First-principles data

trigonal K2SnAs2Se6 (space group P-3) / r2SCAN+rVV10 / ΔE(VB1–VB2): 0.08 eV
monoclinic C10H3Cl6NO (space group P2_1) / r2SCAN+rVV10 / ΔE(VB1–VB2): 0.17 eV
orthorhombic CuGaHfSe3 (space group Cmcm) / r2SCAN / ΔE(VB1–VB2): 0.00 eV
trigonal Rb2MgFeH6 (space group P-3m1) / r2SCAN / ΔE(VB1–VB2): 0.00 eV
trigonal CsCaBiCl6 (space group P312) / r2SCAN+rVV10 / ΔE(VB1–VB2): 0.67 eV
monoclinic C9H18O5 (space group P2_1) / r2SCAN+rVV10 / ΔE(VB1–VB2): 0.01 eV
monoclinic CaCN2 (space group P2_1/c) / r2SCAN / ΔE(VB1–VB2): 0.00 eV
tetragonal AuInTe2 (space group I-42m) / r2SCAN+rVV10 / ΔE(VB1–VB2): 0.00 eV